GeP7 (P21/c, monoclinic) | DFT (r2SCAN) | closest P–P contact distance 2.20 Å | nearest-neighbour Ge–P distance 2.51 Å
Cu2MnGaSe4 (I-4, tetragonal) | DFT (r2SCAN) | nearest-neighbour Cu–Se distance 2.40 Å | nearest-neighbour Ga–Se distance 2.43 Å | nearest-neighbour Mn–Se distance 2.49 Å
C14H8CdN4O4 (P21/c, monoclinic) | r2SCAN+rVV10 | nearest-neighbour C–H distance 1.08 Å | nearest-neighbour C–O distance 1.25 Å | nearest-neighbour C–N distance 1.32 Å | closest C–C contact distance 1.36 Å | nearest-neighbour Cd–O distance 2.28 Å
TbBO3 (Ama2, orthorhombic) | DFT (r2SCAN) | nearest-neighbour B–O distance 1.37 Å | nearest-neighbour Tb–O distance 2.26 Å
Tm(OH)2Br (P21/m, monoclinic) | r2SCAN+rVV10 | nearest-neighbour O–H distance 0.97 Å | nearest-neighbour Tm–O distance 2.27 Å | nearest-neighbour H–Br distance 2.60 Å
Sc3AgGa5 (P-62m) | DFT (r2SCAN) | closest Ga–Ga contact distance 2.54 Å | nearest-neighbour Ag–Ga distance 2.67 Å | nearest-neighbour Sc–Ag distance 2.86 Å
ZnGaSn (F-43m, cubic) | DFT (r2SCAN) | nearest-neighbour Zn–Ga distance 2.75 Å | nearest-neighbour Zn–Sn distance 2.75 Å
Ni5B16 (Pmma, orthorhombic) | DFT (r2SCAN) | closest B–B contact distance 1.63 Å | nearest-neighbour Ni–B distance 1.99 Å
NaPbVCl6 (P312) | r2SCAN+U+rVV10 | nearest-neighbour V–Cl distance 2.40 Å | nearest-neighbour Na–Cl distance 2.70 Å | nearest-neighbour Pb–Cl distance 2.89 Å
LiCdInSe3 (Cm, monoclinic) | r2SCAN+rVV10 | nearest-neighbour Li–Se distance 2.48 Å | nearest-neighbour In–Se distance 2.54 Å | nearest-neighbour Cd–Se distance 2.61 Å
Nb5VRu4 (P4/mmm, tetragonal) | DFT (r2SCAN) | nearest-neighbour Nb–V distance 2.70 Å | nearest-neighbour Nb–Ru distance 2.71 Å
La3Ni2Rh2Ge4 (Immm, orthorhombic) | DFT (r2SCAN) | nearest-neighbour Ni–Ge distance 2.38 Å | nearest-neighbour Rh–Ge distance 2.47 Å | nearest-neighbour La–Rh distance 3.19 Å | nearest-neighbour La–Ge distance 3.21 Å
Sr6Pd3Zn (P21/m) | DFT (r2SCAN) | nearest-neighbour Pd–Zn distance 2.59 Å | closest Pd–Pd contact distance 2.85 Å | nearest-neighbour Sr–Pd distance 3.00 Å
Ac2BiH3 (C2/m, monoclinic) | DFT (r2SCAN) | closest H–H contact distance 2.35 Å | nearest-neighbour Ac–H distance 2.43 Å | nearest-neighbour Ac–Bi distance 3.43 Å
V2NiGa (P4/mmm) | DFT (r2SCAN) | nearest-neighbour Ni–Ga distance 2.51 Å | closest V–V contact distance 2.51 Å
RbCr5Te8 (C2/m) | r2SCAN+rVV10 | nearest-neighbour Cr–Te distance 2.70 Å | nearest-neighbour Rb–Te distance 3.77 Å
LaMg8Ni4 (I4/mmm, tetragonal) | DFT (r2SCAN) | closest Ni–Ni contact distance 2.69 Å | nearest-neighbour Mg–Ni distance 2.70 Å | nearest-neighbour La–Mg distance 3.16 Å
C13H10Br2FNO (P-1) | r2SCAN+rVV10 | nearest-neighbour C–Br distance 2.00 Å | nearest-neighbour H–Br distance 2.18 Å
Mn4CoPt15 (P4/mmm) | DFT (r2SCAN) | nearest-neighbour Co–Pt distance 2.73 Å | closest Pt–Pt contact distance 2.73 Å | nearest-neighbour Mn–Pt distance 2.76 Å
LiNiCr4Se8 (F-43m, cubic) | DFT (r2SCAN) | nearest-neighbour Ni–Se distance 2.37 Å | nearest-neighbour Li–Se distance 2.44 Å | nearest-neighbour Cr–Se distance 2.49 Å
Fe2(C2O4)(HPO4)2·2H2O (P-1, triclinic) | r2SCAN+U+rVV10 | nearest-neighbour H–O distance 0.98 Å | nearest-neighbour C–O distance 1.25 Å | nearest-neighbour P–O distance 1.51 Å | nearest-neighbour Fe–O distance 1.90 Å
Y2Sc2Ge2N (I4/mmm, tetragonal) | DFT (r2SCAN) | nearest-neighbour Sc–N distance 2.15 Å | nearest-neighbour Y–N distance 2.55 Å | nearest-neighbour Sc–Ge distance 2.95 Å
La3Cu4Al4 (I-43m, cubic) | DFT (r2SCAN) | nearest-neighbour Cu–Al distance 2.41 Å | nearest-neighbour La–Cu distance 3.15 Å
K4PuF10 (I4/m, tetragonal) | DFT (r2SCAN) | nearest-neighbour Pu–F distance 2.16 Å | nearest-neighbour K–F distance 2.61 Å
BaCu4P10 (R3m) | DFT (r2SCAN) | closest P–P contact distance 2.20 Å | nearest-neighbour Cu–P distance 2.21 Å | nearest-neighbour Ba–Cu distance 3.05 Å
NaGeVS3 (P21/m, monoclinic) | r2SCAN+rVV10 | nearest-neighbour Ge–S distance 2.34 Å | nearest-neighbour V–S distance 2.34 Å | nearest-neighbour Na–S distance 2.75 Å
SrPd4BiAs2 (P4/mmm, tetragonal) | DFT (r2SCAN) | nearest-neighbour Pd–As distance 2.52 Å | nearest-neighbour Pd–Bi distance 2.78 Å | nearest-neighbour Sr–Pd distance 3.31 Å
Zr2CoCu (P21/m, monoclinic) | DFT (r2SCAN) | nearest-neighbour Co–Cu distance 2.64 Å | nearest-neighbour Zr–Co distance 2.65 Å
Rb4TlBr6 (P4/mnc, tetragonal) | r2SCAN+rVV10 | nearest-neighbour Tl–Br distance 2.85 Å | nearest-neighbour Rb–Br distance 3.40 Å
MgZrCu2 (P63/mmc, hexagonal) | DFT (r2SCAN) | closest Cu–Cu contact distance 2.49 Å | nearest-neighbour Mg–Cu distance 2.64 Å | nearest-neighbour Zr–Cu distance 2.66 Å
Rb4VF6 (R-3c, rhombohedral) | r2SCAN+U | nearest-neighbour V–F distance 2.11 Å | nearest-neighbour Rb–F distance 2.71 Å
BiNi2Te2 (P63/mmc, hexagonal) | r2SCAN+rVV10 | nearest-neighbour Ni–Te distance 2.56 Å | nearest-neighbour Bi–Ni distance 2.69 Å